Computed values

In experiments on K2TiF6 (P-3m1), the density is 3.012 g/cm³ (relative density). When K2TiF6 (P63mc) is calculated with r²SCAN, the crystal density is 2.97 g/cc, the energy relative to competing phases is 11 meV atom⁻¹ and the atomization energy per atom is 4.82 eV/atom.

We ran r²SCAN on LiMg2Si (Fm-3m) and found that its crystal density is 1.96 g/cc, its energy relative to competing phases is 190 meV atom⁻¹, its atomization energy per atom is 2.44 eV/atom and its density of states at the Fermi level is 0.46 per eV per atom.

We ran r2SCAN+rVV10 on tetragonal Mo₄ZnB₄ (#115) and found that its crystal density is 8.52 g/cc, its energy relative to competing phases is 25 meV atom⁻¹, its atomization energy per atom is 6.11 eV/atom and its density of states at the Fermi level is 0.30 per eV per atom.

When HgSeSO7 (P21) is calculated with r²SCAN, the crystal density is 4.40 g/cc, the energy relative to competing phases is 62 meV atom⁻¹ and the atomization energy per atom is 3.42 eV/atom.

We ran r2SCAN+rVV10 on orthorhombic SrThIr (#63) and found that its crystal density is 8.83 g/cc, its atomization energy per atom is 5.88 eV/atom and its density of states at the Fermi level is 0.704 per eV per atom.

We ran r²SCAN on hexagonal ThAuSi (#187) and found that its crystal density is 11.36 g/cc, its energy relative to competing phases is -27 meV atom⁻¹, its atomization energy per atom is 5.53 eV/atom and its density of states at the Fermi level is 0.76 per eV per atom.

When tetragonal NaHf₄Rh₃Au₂ (#123) is calculated with r²SCAN, the crystal density is 12.85 g/cc, the energy relative to competing phases is 81 meV atom⁻¹, the atomization energy per atom is 5.65 eV/atom and the density of states at the Fermi level is 0.64 per eV per atom.

When orthorhombic Ba₂MgSn₂ (#63) is calculated with r²SCAN, the crystal density is 4.95 g/cc, the energy relative to competing phases is 14 meV atom⁻¹, the atomization energy per atom is 3.21 eV/atom and the density of states at the Fermi level is 0.17 per eV per atom.

When hexagonal LaRh₆GaGe₃ (#187) is calculated with r²SCAN, the crystal density is 10.00 g/cc, the energy relative to competing phases is 14 meV atom⁻¹, the atomization energy per atom is 5.39 eV/atom and the density of states at the Fermi level is 0.41 per eV per atom.

Experiment gives CdIn2O4 (Fd-3m) a density of 6.92 g/cm³ (spinel, powder). When cubic spinel cadmium indate is calculated with r²SCAN, the crystal density is 6.93 g/cc, the energy relative to competing phases is -17 meV atom⁻¹ and the atomization energy per atom is 4.16 eV/atom.

When monoclinic BaAsS₃ (#12) is calculated with r2SCAN+rVV10, the crystal density is 3.92 g/cc, the energy relative to competing phases is 69 meV atom⁻¹ and the atomization energy per atom is 4.02 eV/atom.

Experiment gives HgIn2Se4 (I-4) a density of 6.3 g/cm³ (defect chalcopyrite). We ran r²SCAN on defect chalcopyrite mercury indium selenide and found that its crystal density is 6.01 g/cc, its energy relative to competing phases is -28 meV atom⁻¹ and its atomization energy per atom is 2.79 eV/atom.

We ran r²SCAN on orthorhombic Y₂Zr₃Pt₃ (#63) and found that its crystal density is 10.12 g/cc, its energy relative to competing phases is 67 meV atom⁻¹, its atomization energy per atom is 6.26 eV/atom and its density of states at the Fermi level is 1.06 per eV per atom.

Measurements on AgGaTe2 (I-42d) find a density of 6.05 g/cm³ (chalcopyrite, X-ray) and a cohesive energy of 2.81 eV per atom (mass spectrometry). When tetragonal silver gallium telluride (#122) is calculated with r2SCAN+rVV10, the crystal density is 5.96 g/cc, the energy relative to competing phases is -25 meV atom⁻¹ and the atomization energy per atom is 3.10 eV/atom.

We ran GGA-PBEsol on monoclinic LiTb₃MgNi₃ (#8) and found that its crystal density is 7.13 g/cc and its density of states at the Fermi level is 0.75 per eV per atom.

We ran r²SCAN on Li2Er8H8S9 (P63/mmc) and found that its crystal density is 6.98 g/cc and its energy relative to competing phases is 9 meV atom⁻¹.

We ran GGA-PBE on cubic ThSn (#225) and found that its crystal density is 8.84 g/cc, its energy relative to competing phases is 84 meV atom⁻¹, its atomization energy per atom is 5.22 eV/atom and its density of states at the Fermi level is 0.37 per eV per atom.

We ran r²SCAN on trigonal NaLiMoO₄ (#159) and found that its crystal density is 3.28 g/cc, its energy relative to competing phases is 26 meV atom⁻¹ and its atomization energy per atom is 5.06 eV/atom.

We ran r²SCAN on rhombohedral KBaFe₂O₆ (#166) and found that its crystal density is 5.10 g/cc, its energy relative to competing phases is 15 meV atom⁻¹ and its atomization energy per atom is 4.80 eV/atom.

When FeOCl-type titanium nitride bromide is calculated with r2SCAN+rVV10, the crystal density is 4.31 g/cc and the atomization energy per atom is 5.37 eV/atom.

We ran r2SCAN+rVV10 on monoclinic Ti₅Te₂S₂ (#12) and found that its crystal density is 5.51 g/cc, its energy relative to competing phases is 36 meV atom⁻¹, its atomization energy per atom is 5.10 eV/atom and its density of states at the Fermi level is 0.44 per eV per atom.

Experimentally, WSi2 (I4/mmm) has a density of 9.88 g/cm³ (tetragonal MoSi2 type). When tetragonal tungsten disilicide (#139) is calculated with r²SCAN, the crystal density is 9.91 g/cc, the atomization energy per atom is 6.08 eV/atom and the density of states at the Fermi level is 0.064 per eV per atom.

We ran r²SCAN on orthorhombic MoTcP (#62) and found that its crystal density is 9.01 g/cc, its energy relative to competing phases is 33 meV atom⁻¹, its atomization energy per atom is 5.54 eV/atom and its density of states at the Fermi level is 0.60 per eV per atom.

We ran r²SCAN on MgZn2-type BaMg₂ and found that its crystal density is 3.03 g/cc, its energy relative to competing phases is -26 meV atom⁻¹, its atomization energy per atom is 1.92 eV/atom and its density of states at the Fermi level is 0.82 per eV per atom.

We ran GGA-PBE on tetragonal Ta₂Se (#129) and found that its crystal density is 12.00 g/cc, its energy relative to competing phases is 3 meV atom⁻¹, its atomization energy per atom is 6.75 eV/atom and its density of states at the Fermi level is 0.77 per eV per atom.

We ran optB86b-vdW on GaAlPSe (R-3m) and found that its crystal density is 3.77 g/cc.

When monoclinic FeAsP₃ (#4) is calculated with r2SCAN+rVV10, the crystal density is 4.96 g/cc, the energy relative to competing phases is 113 meV atom⁻¹ and the atomization energy per atom is 3.94 eV/atom.

When cubic ThIrSb (#216) is calculated with r2SCAN+D4, the crystal density is 11.97 g/cc.

When orthorhombic Li₂MgCl₄ (#74) is calculated with r²SCAN, the crystal density is 2.12 g/cc, the energy relative to competing phases is -4 meV atom⁻¹ and the atomization energy per atom is 3.55 eV/atom.

We ran r²SCAN on orthorhombic strontium aluminate (#62) and found that its crystal density is 4.80 g/cc, its energy relative to competing phases is 162 meV atom⁻¹ and its atomization energy per atom is 6.07 eV/atom.

We ran HSE06+D3 on monoclinic CaPbHg₃Cl₁₂ (#5) and found that its crystal density is 4.45 g/cc and its energy relative to competing phases is 55 meV atom⁻¹.

When orthorhombic NbPt₃ (#59) is calculated with r²SCAN, the crystal density is 18.00 g/cc, the energy relative to competing phases is -77 meV atom⁻¹, the atomization energy per atom is 6.59 eV/atom and the density of states at the Fermi level is 0.56 per eV per atom.